Calculated properties

HSE06-D3//r²SCAN+rVV10 gives N$_2$O on Si(100)-(2×1) bearing an OH–H pair on every dimer in the same-side (non-alternating) arrangement along the row (coverage 0.85 per nm², reacted: split into N2 (unbound) and O (on Si), 1 N-O bond opened) (remark: not checked against measurements; other products may be lower) a reactive adsorption energy from the gas (negative if exothermic) of -4.91 eV. transition-state theory on optB88-vdW//r²SCAN+rVV10 gives the reaction O-H* + AlMe2(OiPr) → O-AlMe(OiPr)* + CH4 (AlMe2(OiPr) = isopropoxodimethylaluminium) on Cu$_2$O(100) with 5.6×10¹⁴ cm⁻² bridging OH (copper native oxide model) (1.43 nm² periodic slab, gas held at 10 Pa) (remark: r2SCAN+rVV10 missed its lab check on sticking probabilities; includes a rearrangement of the surface; with estimated vibrations) a log10 of the net rate per site in s⁻¹ at 150 °C, ignoring competing reactions of 4.4, a log10 of the net rate per site in s⁻¹ at 250 °C, ignoring competing reactions of 4.3, a log10 of the net rate per site in s⁻¹ at 350 °C, ignoring competing reactions of 4.3 and a log10 of the net rate per site in s⁻¹ at 450 °C, ignoring competing reactions of 4.2. HSE06 on r²SCAN+rVV10 geometries gives antipolar orthorhombic (Pbca) HfO2 with Al on 18.8% of the cation sites and compensating vacancies on 4.69% of the O sites (stress-free, one quasi-random Hf26Al6O61 cell) (remark: not checked against measurements; the polar phase is strongly distorted) an E$_{HOMO}$ − E$_{HOMO}$(polar Pca2_1 phase), anion-aligned of -0.06 eV and an E$_{CBM}$ − E$_{CBM}$(polar Pca21 phase), aligned at the anions of 0.12 eV. rev-vdW-DF2 predicts that the reaction Ru(dmpd)* → Ru(CH3C(CH2)CHC(CH2)CH2)* + H* on Ru(10-15) (dmpd: 2,4-dimethylpentadienyl) (remark: this method puts whole depositions too far uphill) has a surface reaction energy ΔE, each adsorbate in its own cell of -0.19 eV.